Simulation summary

At the r²SCAN (VASP, relaxed) level, Ga for Si in plane 1 (site 2, with 1 Ti, 3 Ge and 1 Si as neighbours) at a contact of amorphous Ti0.33(Si,Ge)0.67 on Si0.5Ge0.5, sample 3 shows a segregation energy relative to the bulk of -0.665 eV, a change in electron Schottky barrier height of 0.368 eV and an added volume ΔV from the dopant of 3.24 Å3. At the PET-MAD (a learned potential, unrelaxed) level, Sb for Ge in plane 1 (site 1, with 1 Ti, 1 Ge and 3 Si as neighbours) at a contact of amorphous Ti0.62(Si,Ge)0.38 on Si0.5Ge0.5, sample 1 shows a segregation energy relative to the bulk of -0.546 eV.